First-principles data

- ordered AgGaS$_{0.5}$Se$_{1.5}$ (space group #5): HSE06 minimum distance from Ga to its nearest neighbors 2.308 Å, longest Ga bond length in the first coordination shell 2.422 Å